{"formula": "Ca2YCu4Ge4", "sg": "C2/m", "case": "Sr substituting for Ca, 1 in 6", "xc": "WC", "remark": "doubtful: it includes the strain energy of another functional's geometry", "substitution energy E_sub [eV]": 0.51}
{"formula": "TaPt2", "sg": "No. 62", "case": "(001) surface plane, 4.3 Å thick film", "xc": "mBEEF", "E_vac − E_F [eV]": 4.30}
{"formula": "CaCu2Al", "sg": "No. 166", "xc": "PET-OMat-S (machine-learned potential)", "formation energy [eV atom⁻¹]": -0.27}
{"formula": "SrPtIn", "sg": "P213", "case": "(001) surface, 3.5 Å film", "xc": "HSE06", "calculated E_g [eV]": 0.00}
{"formula": "In2Al2BAs5", "sg": "No. 160", "xc": "HISS", "calculated E_g [eV]": 0.24}
{"formula": "Sr2Au2Bi", "case": "(110)-oriented film, roughly 14 angstroms thick, using the ordered phase's crystallographic axes, outermost strontium atoms replaced by barium", "xc": "HSE06", "remark": "doubtful", "E_vac − E_F [eV]": 1.90}
{"formula": "Ti4FeZn", "sg": "No. 123", "case": "(110) surface plane, 8.3 Å thick film", "xc": "PBEsol", "magnetization M [μB per atom]": 0.12}
{"formula": "InGa3Al2N6", "sg": "No. 146", "xc": "LAK", "remark": "doubtful: it includes the strain energy of another functional's geometry", "formation energy [eV atom⁻¹]": -0.89}